formula, space group, theory, density of states within about 0.4 eV of the Fermi level [states/eV per atom]
Re4S3Se5, P3m1, PBEsol+SOC, 0.823